1. diffusion of oxygen atoms along the Σ9 coincidence-site-lattice symmetric tilt boundary (221)[1$\bar{1}$0] in fcc gold: GGA-PBEsol (remark: the same calculation in r2SCAN missed its lab check) segregation energy from the energetically most favorable site in bulk gold (negative if exothermic) -0.55 eV